Computed values

PBEsol run on LaO7Si2Y (C2/c, #15), C2 ordered phase, 33% dissimilar pairs finished: E − E(C2 order, 100% unlike pairs) = 20.26 meV per atom
r2SCAN-L run on AlGaK2Se4 (P1, #1) (remark: doubtful: it includes the strain energy of another functional's geometry) finished: E − E(C2 order, 100% unlike pairs) = -0.839 meV per atom